DFT results

| Formula | Symmetry | Functional | net magnetization [μ_B/atom] |
|---|---|---|---|
| tetragonal LuCu2O4 | #88 | DFT (r2SCAN) | 0.00 |